| Compound | Symmetry | Method | Magnetic moment [μB/atom] |
|---|---|---|---|
| Sr2ZrCl8 | P-1 | r²SCAN | 0.00 |
| MnRhSn | P4/nmm, tetragonal | r²SCAN | 1.43 |
| Na5VO4(SO4) | Pc, monoclinic | r²SCAN | 0.00 |
| HgBe4Te5 | I-4 | HSE | 0.00 |
| TlYS2 | P63/mmc, hexagonal | r²SCAN | 0.00 |
| Ta2H | P23, cubic | r²SCAN | 0.00 |
| BaMgZnSb2 | I-4m2 | r²SCAN | 0.00 |
| Ca2BeSc2N4 | I4/mmm, tetragonal | r²SCAN | 0.00 |